formula, space group, method, density [g/cm³], energy above competing phases [meV/atom], cohesive energy [eV/atom], states at Fermi level [per eV per atom]
LaMgNi2, No. 51, r2SCAN, 6.00, 23, 3.95, 0.73